## Ba4CuZn3 [Pmm2]
r2SCAN results
PDOS(E<sub>F</sub>) of barium 5d orbitals per eV per atom of Ba: 1.40
PDOS(E<sub>F</sub>) of copper 3d orbitals per eV per atom of Cu: 0.10
PDOS(E<sub>F</sub>) of zinc 3d orbitals per eV per atom of Zn: 0.008

## orthorhombic La<sub>2</sub>MgN [Imma, #74]
r2SCAN+rVV10 results
PDOS(E<sub>F</sub>) of lanthanum 5d orbitals per eV per atom of La: 1.15
PDOS(E<sub>F</sub>) of lanthanum 4f orbitals per eV per atom of La: 0.085
PDOS(E<sub>F</sub>) of nitrogen 2p orbitals per eV per atom of N: 0.081

## DyCo2Ge2 [I4/mmm, no. 139]
r2SCAN results
PDOS(E<sub>F</sub>) of dysprosium 5d orbitals per eV per atom of Dy: 0.48
PDOS(E<sub>F</sub>) of cobalt 3d orbitals per eV per atom of Co: 0.68
PDOS(E<sub>F</sub>) of germanium 4s orbitals per eV per atom of Ge: 0.025
PDOS(E<sub>F</sub>) of germanium 4p orbitals per eV per atom of Ge: 0.19

## TiPt2Au [P4/mmm]
r2SCAN results
PDOS(E<sub>F</sub>) of titanium 3d orbitals per eV per atom of Ti: 0.72
PDOS(E<sub>F</sub>) of platinum 5d orbitals per eV per atom of Pt: 0.16
PDOS(E<sub>F</sub>) of gold 5d orbitals per eV per atom of Au: 0.039